With r2SCAN+rVV10, we obtain for perovskite CaTiO3 with 1 Zn for Ti and 2 Ta for Ti in 8 formula units (lowest arrangement found, stress-free, space group P1, pseudocubic axes a ≤ b ≤ c) (remark: not checked against measurements) a lattice constant a of 3.833 Å, a lattice constant b of 3.847 Å, a lattice constant c of 3.859 Å, a volume per formula unit of 56.89 Å³, a mean bond angle at the anions that join octahedra of 152.1 degrees and a largest deviation of a cell angle from 90° of 1.4 degrees.

With r2SCAN+rVV10, we obtain for NaCl-type GaN with 12.5% Li and 25% Si substitution on the cation sublattice (stress-free, one quasi-random Ga30Si12Li6N48 cell) (remark: not checked against measurements) a lattice constant a of 4.151 Å.

With DFT-LDA, we obtain for wurtzite ZnS with Mg on 50% of the cation sites (stress-free, one quasi-random Zn24Mg24S48 cell) (remark: not checked against measurements) a lattice constant a of 3.857 Å and a lattice constant c of 6.267 Å.

Calculations on Pca2₁ HfO2 with Mg on 3.12% and Ta on 6.25% of the cation sites (stress-free, one quasi-random Hf29Ta2MgO64 cell) with r2SCAN meta-GGA (remark: not checked against measurements) yield a lattice constant a of 5.241 Å, a lattice constant b of 5.016 Å and a lattice constant c of 5.051 Å.

Calculations on a perovskite CaTiO3/CaZrO3 (110) superlattice (1 and 1 cation planes in turn, stress-free, space group P21/c, pseudocubic axes a ≤ b) with DFT (PBEsol) (remark: not checked against measurements) yield a lattice constant a of 3.884 Å, a lattice constant b of 3.889 Å, a lattice constant c of 3.975 Å, a volume per formula unit of 60.01 Å³, a mean bond angle at the anions that join octahedra of 147.8 degrees and a largest deviation of a cell angle from 90° of 1.6 degrees.

Calculations on Si3W5 [No. 140] (W5Si3-type structure) with r2SCAN meta-GGA yield a lattice constant a of 9.614 Å and a lattice constant c of 4.937 Å. Measurements on it find a = 9.604, c = 4.97 Å (Si3W5 type, tI32).

Calculations on Pca2₁ HfO2 with Sr on 3.12% and Nb on 6.25% of the cation sites (stress-free, one quasi-random Hf29Nb2SrO64 cell) with DFT (PBEsol) (remark: not checked against measurements) yield a lattice constant a of 5.238 Å, a lattice constant b of 5.026 Å and a lattice constant c of 5.053 Å.

Calculations on NaCl-type AlN with 8.33% Li and 8.33% V substitution on the cation sublattice (stress-free, one quasi-random Al40Li4V4N48 cell) with r2SCAN meta-GGA (remark: not checked against measurements) yield a lattice constant a of 4.057 Å.

Calculations on HfO2:(Y,H) in the polar Pca2₁ phase, 6.25% cation-site Y and 3.12% anion-site H (stress-free, one quasi-random Hf30Y2O62H2 cell) with r2SCAN meta-GGA (remark: not checked against measurements) yield a lattice constant a of 5.256 Å, a lattice constant b of 5.044 Å and a lattice constant c of 5.080 Å.

Calculations on cadmium-doped ZnO, hexagonal BN-like polymorph with planarity enforced, 8.33% cation-site doping (clamped to the wurtzite phase's (0001) plane at +2% biaxial strain, one quasi-random Zn44Cd4O48 cell) with DFT (PBEsol) (remark: not checked against measurements) yield a lattice constant a of 3.325 Å and a lattice constant c of 4.766 Å.

Calculations on rock salt GaN with Cr on 4.17% of the cation sites (stress-free, one quasi-random Ga46Cr2N48 cell) with DFT-LDA (remark: not checked against measurements) yield a lattice constant a of 4.180 Å.

With r2SCAN meta-GGA, we obtain for Zn/Ge co-doped zinc-blende GaN (4.17% Zn and 4.17% Ge, as fractions of cation sites) (stress-free, one quasi-random Ga44Zn2Ge2N48 cell) (remark: not checked against measurements) a lattice constant a of 4.501 Å.